CsPbSiO3F (P-6m2, no. 187) was studied in hybrid DFT (HSE06), where its computed direct gap Eg,dir equals 4.859 eV.
Pb4SnSe3Te2 (I4mm, no. 107) (+2% biaxial strain in (001), no Poisson relaxation) was studied in DFT-PBEsol, where its computed direct gap Eg,dir equals 0.195 eV.
Au3AsSeS2 (Cm, no. 8) was studied in DFT (r2SCAN), where its computed direct gap Eg,dir equals 1.243 eV.
Within hybrid DFT (HSE06), SrPbGe2O6 (Fm-3m, no. 225) (uniaxial strain ∥ [111]: -1.5%) is found to have a computed direct gap Eg,dir of 2.002 eV, an E_strained − E_unstrained of 3.164 meV atom⁻¹ and a uniaxial stress (+ tensile, − compressive) of -5.819 GPa.
Within AM05, SbNO (I212121, no. 24) is found to have a computed direct gap Eg,dir of 1.671 eV.
LiAuBr2 (R-3m, no. 166) was studied in hybrid DFT (HSE06), where its computed direct gap Eg,dir equals 4.183 eV and its hole effective mass mh* harmonically averaged over directions equals 1.210 m_e.
BeCu2GeTe4 (I-4) was studied in DFT (r2SCAN), where its computed direct gap Eg,dir equals 0.462 eV.
Within DFT-PBEsol, Gd2S3-type Y2O3 (Pnma) (+1.6% biaxial strain in the (001) plane, other dimensions held) is found to have a computed direct gap Eg,dir of 2.718 eV. In the lab, unstrained Y2O3 (Ia-3) shows a band gap of 5.6 eV (approximate).
LaSc3O6 (Imm2, no. 44) ((010) biaxial strain, ε = -0.5%) was studied in DFT (r2SCAN), where its computed direct gap Eg,dir equals 4.165 eV.
Within hybrid DFT (HSE06), Sr3Mg2P4 (C2/m, no. 12) (using the Sr3Mg2As4 cell parameters) is found to have a computed direct gap Eg,dir of 0.557 eV.
Within rev-vdW-DF2, a sheet of AlSe (+2% biaxial strain in its plane) is found to have a computed direct gap Eg,dir of 2.522 eV.
C5H4Br2OS2 (C2/c) (at 1 GPa) was studied in DSH, where its computed direct gap Eg,dir equals 4.466 eV.
Within DD-r2SCANH, Na5H4F (R-3m) (+1% biaxial strain in the (0001) plane, other dimensions held) is found to have a computed direct gap Eg,dir of 7.070 eV.
Within DFT-PBEsol, Al2STe2 (Imm2, no. 44) is found to have a computed direct gap Eg,dir of 2.253 eV.
LiBSe2 (I-42d, no. 122) (uniaxial strain ∥ [001]: -1%) was studied in DD-r2SCANH, where its computed direct gap Eg,dir equals 3.255 eV and its median optical excitation energy equals 7.330 eV.
BaSrBi4O8 (Cm, no. 8) was studied in HSE06+D3 (remark: doubtful: this method may have relaxed the cell to another structure than the given one), where its computed direct gap Eg,dir equals 4.013 eV.